Computed values

ωB97M-V//ωB97X-D3(BJ) predicts that the gas-phase dissociation Pt(CO)3(PH3)⁻ (in loosely held pieces) → Pt(CO)2(PH3)⁻ + CO (remark: not checked against measurements) has a dissociation energy at 0 K of 0.70 eV.
ωB97M-V//ωB97X-D3(BJ) gives gas-phase fragmentation of the AlFBr⁻ anion to AlBr⁻ and atomic fluorine (remark: not checked against measurements) a dissociation energy at 0 K of 6.71 eV.
ωB97M-V//ωB97X-D3(BJ) gives gas-phase bond cleavage in CFCl₂I⁻ yielding CFCl₂ + I⁻ (remark: not checked against measurements) a dissociation energy at 0 K of 0.46 eV.
ωB97M-V//ωB97X-D3(BJ) predicts that gas-phase elimination of atomic chlorine from TaF₃Cl⁺ yielding TaF₃⁺ (remark: not checked against measurements) has a dissociation energy at 0 K of 4.82 eV.
ωB97M-V//ωB97X-D3(BJ) predicts that the gas-phase dissociation SiMeCl2⁻ → SiMeCl⁻ + Cl (remark: not checked against measurements) has a dissociation energy at 0 K of 4.81 eV.
ωB97M-V//ωB97X-D3(BJ) predicts that the gas-phase dissociation Y(MeCp)3⁻ → Y(MeCp)2 + MeCp⁻ (remark: not checked against measurements; more diffuse functions might bind the anion more) has a dissociation energy at 0 K of 2.69 eV.
ωB97M-V//ωB97X-D3(BJ) gives gas-phase elimination of atomic oxygen from ReO₃F⁺ yielding ReO₂F⁺ (remark: not checked against measurements) a dissociation energy at 0 K of 3.70 eV.
ωB97M-V//ωB97X-D3(BJ) gives the SnCl₃⁺ + SiH₃O dissociation channel of isolated SnCl₃(OSiH₃)⁺ (remark: not checked against measurements; the ion is at best metastable) a dissociation energy at 0 K of 1.92 eV.
ωB97M-V//ωB97X-D3(BJ) predicts that the gas-phase dissociation ZnEt2(OH2)⁺ → ZnEt(OH2)⁺ + C2H5 (remark: not checked against measurements) has a dissociation energy at 0 K of 0.78 eV.
ωB97M-V//ωB97X-D3(BJ) predicts that the gas-phase dissociation ZrCpBr3⁻ → ZrCpBr2⁻ + Br (remark: not checked against measurements; a ground state's spin is unsure) has a dissociation energy at 0 K of 4.24 eV.
ωB97M-V//ωB97X-D3(BJ) predicts that the gas-phase dissociation BCl2(NHtBu)⁺ → BCl2⁺ + NHtBu (remark: not checked against measurements) has a dissociation energy at 0 K of 3.52 eV.
ωB97M-V//ωB97X-D3(BJ) predicts that the gas-phase dissociation Mo(CO)2(CNMe)⁻ → Mo(CO)(CNMe)⁻ + CO (CNMe: methyl isocyanide) (remark: not checked against measurements) has a dissociation energy at 0 K of 2.21 eV.
ωB97M-V//ωB97X-D3(BJ) predicts that the gas-phase dissociation Zr(NMe2)(OH)2⁺ → Zr(OH)2 + NMe2⁺ (remark: not checked against measurements; a ground state's spin is unsure; the ion is taken intact, though it has a lower isomer) has a dissociation energy at 0 K of 7.01 eV.
ωB97M-V//ωB97X-D3(BJ) gives the gas-phase dissociation BCl2(NMe2)⁻ → BCl2⁻ + NMe2 (remark: not checked against measurements; the ion is at best metastable; a dipole-bound anion wouldn't show in this basis) a dissociation energy at 0 K of 3.30 eV.
ωB97M-V//ωB97X-D3(BJ) gives the gas-phase dissociation AlBr3(OMe2)⁺ → AlBr3⁺ + Me2O (remark: not checked against measurements) a dissociation energy at 0 K of 2.46 eV.
ωB97M-V//ωB97X-D3(BJ) predicts that the gas-phase dissociation NC4H8⁺ (rearranged) → C4H7N⁺ (SMILES C1=NCCC1) + H (parent molecule: the neutral radical of the pyrrolidino ligand) (remark: not checked against measurements) has a dissociation energy at 0 K of 5.21 eV.